DFT results

We ran r2SCAN+rVV10 shifted to the HSE06 gap on AsKPRbZn2 (P3m1) and found that its n(0) is 2.69, its ε_inf is 7.25, its 589 nm refractive index is 3.11, its long-wavelength birefringence is 0.726, its optical birefringence at 589 nm is 1.088 and its threshold energy for direct absorption of 1 per micrometer is 1.33 eV.
When Nb4Pt5Sn5 (I-4) is calculated with r2SCAN shifted to the HSE06 gap, the n(0) is 4.30, the ε_inf is 18.5, the 589 nm refractive index is 6.11, the long-wavelength birefringence is 0.005, the optical birefringence at 589 nm is 0.075 and the threshold energy for direct absorption of 1 per micrometer is 1.67 eV.
We ran r2SCAN+U shifted to the HSE06 gap on AlBaO5U (C2/c) and found that its n(0) is 1.87, its ε_inf is 3.50, its 589 nm refractive index is 1.91, its long-wavelength birefringence is 0.039, its optical birefringence at 589 nm is 0.042 and its V-number is 37.
When Br5In3Mn (I4/mcm) is calculated with r2SCAN+U+rVV10 shifted to the HSE06 gap, the n(0) is 2.36, the ε_inf is 5.56, the 589 nm refractive index is 2.60, the long-wavelength birefringence is 0.133, the optical birefringence at 589 nm is 0.263 and the threshold energy for direct absorption of 1 per micrometer is 2.28 eV.